First-principles data

Hf2NbSnS8 in P2/m, +2% uniaxial strain along [001], other dimensions held
functional: r2SCAN
calculated electronic band gap: 0.0 eV

ordered PtS0.5Se0.5 in P-4m2
functional: r2SCAN
volume per atom: 20 Å³/atom

SBr3 in Cm
functional: GLLB-SC
remark: doubtful
harmonic average of the effective mass of holes over crystal directions: 3.777 m_0

MgZnBiSbN4 in Pc, (001) plane strained biaxially by +1%
functional: PBEsol
calculated electronic band gap: 0.9 eV

C3H6N2S in P21/c, at 0.5 GPa
functional: rVV10
minimum optical phonon frequency ω_min at the Γ point (imaginary modes negative): 19.33 1/cm

LiCuBi2O2S2 in P-4m2
functional: rev-vdW-DF2
heat of formation: -1.1 eV per atom

Heusler MnCo2Si in Fm-3m
functional: r2SCAN
K_0: 236 GPa

HfSiO4 (hafnium silicate) in Cmmm, (010) plane strained biaxially by +1.2%
functional: r2SCAN
harmonic average of the effective mass of holes over crystal directions: 1.647 m_0
E_strained − E_unstrained: 6.946 meV per atom
mean biaxial stress (tension positive): 9.283 GPa